First-principles data

Cu$_2$MnSiTe$_4$ (I$\bar{4}$2m) | r²SCAN+rVV10 | bulk/shear modulus ratio 2.53 | longitudinal wave speed c$_L$ 3.94 km/s | v$_t$ 2.00 km/s | Debye velocity 2.24 km/s | Debye temperature 223 K | κ$_{min}$ 0.49 W/(m K)
Ni$_3$Ti$_3$Te$_2$O$_{16}$ (Cm) | r²SCAN+U | elastic tensor component C$_{11}$ 182 GPa | elastic tensor component C$_{12}$ 73.4 GPa | elastic tensor component C$_{13}$ 80.5 GPa | elastic tensor component C$_{22}$ 242 GPa | elastic tensor component C$_{23}$ 81.2 GPa | elastic tensor component C$_{33}$ 219 GPa
BaFe$_2$C$_2$ (I4/mmm) | DFT-r2SCAN (remark: metallic, and in good metals electrons carry most of the heat) | bulk/shear modulus ratio 1.55 | longitudinal wave speed c$_L$ 5.35 km/s | v$_t$ 3.15 km/s | Debye velocity 3.49 km/s | Debye temperature 430 K | κ$_{min}$ 1.1 W/(m K)
AgTeBr4 (Cccm) | r²SCAN+rVV10 | imaginary part of the interband dielectric function at 3 eV 2.5 | imaginary part of the interband dielectric function at 5 eV 2.6
Au2HfBr6 (C2/c) | r²SCAN+rVV10 | d$_{NN}$(Au–Br) 2.44 Å | d$_{NN}$(Hf–Br) 2.47 Å
HfSnO4 (I41/a) | r²SCAN + spin-orbit coupling | r2SCAN E$_g$ w/ SOC 3.83 eV
AcCoRuO6 (P312) | r²SCAN+U | d$_{NN}$(Co–O) 1.89 Å | d$_{NN}$(Ru–O) 1.92 Å | d$_{NN}$(Ac–O) 2.51 Å
KZn(HSO4)(SO4)·2H2O (P1, No. 1) | DFT-r2SCAN | energy above hull (E$_{hull}$) 3 meV per atom | cohesive energy per atom 4.00 eV atom⁻¹ | ρ$_{calc}$ 2.70 g/cm³